Computed values

| Formula | Symmetry | Functional | Remark | Bulk modulus [GPa] |
|---|---|---|---|---|
| WInO$_{4}$ | Cmmm | SevenNet-0 (machine-learned potential) | doubtful: it relaxed to a cell whose proportions differ from the given one's by over 8% | 190 |
| Hf$_{2}$TaNb$_{3}$W$_{2}$Si$_{4}$ | Pm | PET-OMAD-S (machine-learned potential) | - | 176 |
| BaPdAg$_{2}$ | R$\bar{3}$m | DFT-PBEsol | - | 52 |
| Nb$_{4}$NiPt$_{3}$Si$_{8}$ | I$\bar{4}$2m | PET-OMat-S (machine-learned potential) | - | 160 |
| ScInSe$_{2}$ | R$\bar{3}$m | SevenNet-0 (machine-learned potential) | - | 38 |
| Cs$_{2}$HgClBr$_{3}$ | Immm | PET-OMAD-S+D3(BJ) (machine-learned potential) | - | 20 |
| AgFeI$_{4}$ | I$\bar{4}$ | DFT-PBEsol | not the ground state | 9 |
| HfZrPd$_{4}$In$_{2}$ | P$\bar{6}$m2 | PET-MAD-S 1.6 (machine-learned potential) | - | 138 |
| Ag$_{2}$PbMnCl$_{6}$ | R$\bar{3}$ | DFT-HSE06 | - | 33 |
| Co2Cu2Ni | C2/m | PET-OMat-S (machine-learned potential) | - | 172 |
| PdSnS4 | P-1 | SevenNet-l3i5+D3(BJ) (machine-learned potential) | - | 51 |
| Cd$_{2}$MnNbO$_{6}$ | C2 | DFT-PBEsol | not the ground state | 154 |
| Ba$_{2}$Sr$_{7}$ | P$\bar{3}$m1 | DFT-PBEsol | - | 12 |
| KAgC$_{2}$ | P4/mmm | DFT-r2SCAN | - | 33 |
| Rh$_{3}$InGaS$_{2}$ | R$\bar{3}$m | DFT-HSE06 | - | 122 |
| Cs$_{2}$Ni$_{3}$S$_{4}$ | Fmmm | SevenNet-0+D3(BJ) (machine-learned potential) | - | 26 |